First-principles data

Within r²SCAN on HSE06 geometries, a cadmium substitutional in carbon (Fd-3m, cubic) (q = 0, S = 1, approx. C3v) is found to have a net spin on all the C atoms of 1.79 electrons and a net spin on all the Cd atoms of 0.21 electrons.
Within PBEsol on HSE06 geometries, a carbon self-interstitial paired with titanium at the silicon position in 4H-carborundum (4H, Si(k) site, q = -1, S = 1/2, approx. Cs symmetry) is found to have a net spin on all the C atoms of 0.62 electrons, a net spin on all the Si atoms of 0.21 electrons and a net spin on all the Ti atoms of 0.16 electrons.
Within r²SCAN on HSE06 geometries, tungsten at the hafnium position paired with carbon at the oxygen position in hafnium zirconate (Pc, monoclinic) (spin-1/2 center of approximate C1 symmetry in the -1 charge state, on the O site bonded to 1 Hf and 2 Zr (mean bond length 2.11 Å), polar o-phase, Hf and Zr ordered on alternate (001) planes) is found to have a net spin on all the C atoms of -0.06 electrons, a net spin on all the Hf atoms of 0.01 electrons, a net spin on all the O atoms of 0.21 electrons, a net spin on all the W atoms of 0.79 electrons and a net spin on all the Zr atoms of 0.04 electrons.